DFT results

compound & symmetry & system & functional & G_0W_0(PBEsol) QP spectral weight Z at the Fermi energy & band narrowing at E$_F$ from PBEsol to G0W0 [%] & occupied bandwidth from G₀W₀ on top of PBEsol [eV] \\
\hline
lacunar spinel GaTa$_4$Se$_8$ & - & start: PBEsol & G0W0@PBEsol & 0.631 & -10 & 0.27 \\
monoclinic Ge$_2$SbTe$_4$ & C2/m & start: PBEsol & G0W0@PBEsol & 0.707 & -10 & 5.28 \\